Formula & Symmetry & Case & Functional & Remark & Result \\
\hline
Mg3 Rh4 V1 & No. 123 & (110) slab, 6.5 Å thin film & r²SCAN & - & electron work function 4.39 eV \\
In1 Se3 Y1 & No. 160 & - & rVV10 & without LO-TO splitting & maximum zone-center phonon frequency (no LO-TO splitting) 228 cm-1 \\